Simulation summary

We ran r²SCAN, from the optical spectrum on trigonal Mg8Ti3NbCO7N4 (P3m1) and found that its plasma energy of the free electrons is 2.86 eV.
When trigonal Hg9Sc2Ge4F24 (P-3) is calculated with r²SCAN+D4, from the optical spectrum, the plasma energy of the free electrons is 4.71 eV.
We ran r²SCAN, from the optical spectrum on rhombohedral Na4Li8Sn3Sb (R3m) and found that its plasma energy of the free electrons is 2.31 eV.
We ran r²SCAN, from the optical spectrum on cubic NaLa3O4 (Pm-3m) and found that its plasma energy of the free electrons is 4.77 eV.
When ScW2C3 (P63/mmc) (wavelength: 633, thickness: 10) is calculated with PBEsol, from the optical spectrum, the plasma energy of the free electrons is 4.28 eV.
When orthorhombic CeTiN2 (Pnma) (wavelength: 5000, thickness: 10) is calculated with r²SCAN, from the optical spectrum, the plasma energy of the free electrons is 2.07 eV.
We ran r²SCAN, from the optical spectrum on tetragonal Ca8FeGe (P4/nmm) (wavelength: 555, thickness: 10) and found that its plasma energy of the free electrons is 1.37 eV.
We ran r²SCAN, from the optical spectrum on Sc4TaN5 (I4/m) and found that its plasma energy of the free electrons is 5.18 eV.